Calculated properties

Calculations on rhombohedral Ga3Al5PAs7 (space group R3m) (at 3 GPa) with HSE06 yield a theoretical energy band gap of 1.90 eV.